First-principles data

- GeSi4 (space group I41/amd): DFT-HSE06 computed direct gap E_g,dir 1.012 eV, G_VRH 66.53 GPa, Young's modulus E in the Hill approximation 161.2 GPa, C11 190.2 GPa, C12 30.82 GPa, C13 59.05 GPa; vs measured: Si0.8Ge0.2 (alloy, Fd-3m): Young's modulus 141 GPa (polycrystal, n-type, spark plasma sintered, nanoindentation)
- TiPt2S2Se4 (space group Cm), +4.5% shear, axes [100] and [010]: r²SCAN50 computed direct gap E_g,dir 3.472 eV
- GeS2 (space group P42/nmc), +3% uniaxial deformation along [001]: TASK computed direct gap E_g,dir 2.576 eV
- C2H8N2 (space group P21/c): DSH computed direct gap E_g,dir 8.120 eV
- C7H8S (space group P21), at 6 gigapascals: r²SCAN+rVV10 computed direct gap E_g,dir 3.483 eV
- CaSO4 (space group I41/a), using the CaSeO4 cell parameters: HSE06@PBE computed direct gap E_g,dir 7.714 eV
- C6H4Br2O2S (space group Pc), (001) plane strained biaxially by +1%: DD-r²SCANH computed direct gap E_g,dir 5.740 eV
- Li2HgGeS2Se2 (space group Fmm2), +2% (001) biaxial strain, out-of-plane dimension fixed: DSH computed direct gap E_g,dir 2.515 eV
- LuTaS4 (space group P2/c): DFT-HSE06 computed direct gap E_g,dir 1.883 eV, median energy of optical excitations 5.045 eV
- Pb7Se3Te4 (space group R-3m): SCAN computed direct gap E_g,dir 0.781 eV
- ZnIn2S4, ultrathin sheet: DFT-r2SCAN (remark: doubtful: the gap is so narrow that the bands may be crossed or inverted) computed direct gap E_g,dir 0.025 eV
- antiperovskite Ca3SnO (space group Pm-3m), (110) plane strained biaxially by +1.5%: QSGW computed direct gap E_g,dir 0.777 eV
- RuAsS (space group P21), using the RuAsSe cell parameters: GLLB-SC computed direct gap E_g,dir 1.601 eV
- Ga4Al3InAs6Sb2 (space group Cm): r²SCANh computed direct gap E_g,dir 1.067 eV
- MgAl2O4 spinel (space group Fd-3m), -1.5% biaxial strain in the (110) plane, other dimensions held: DFT-PBEsol computed direct gap E_g,dir 5.448 eV
- 2H-CuAlO2 (space group P63/mmc): WC computed direct gap E_g,dir 2.504 eV
- Pb4Sn3Te7 (space group R3m), -3.6% (0001) biaxial strain, out-of-plane dimension fixed: DFT-HSE06 computed direct gap E_g,dir 0.450 eV
- Ba2CPNIBr (space group Pm): DFT-HSE06 computed direct gap E_g,dir 3.766 eV
- C5H3ClN2O2 (space group P1): HSE06+D3(BJ) computed direct gap E_g,dir 3.906 eV
- C2H4FNO (space group P-1): r²SCAN+D3(BJ) computed direct gap E_g,dir 5.304 eV
- InAl3AsPSb2 (space group I212121), using the InGa3AsPSb2 cell parameters: HSE12s computed direct gap E_g,dir 1.699 eV
- Li3NbS2Se2 (space group Cmm2): LDA+SOC computed direct gap E_g,dir 2.674 eV
- CTe2 (space group Pbcn), at 0.5 gigapascals: HSE06+D3(BJ) computed direct gap E_g,dir 0.907 eV, m_h* (harmonic average over directions) 0.231 m_e
- Ge4SSe2Te (space group Pm), +4.5% shear, axes [010] and [100]: rev-vdW-DF2 computed direct gap E_g,dir 0.643 eV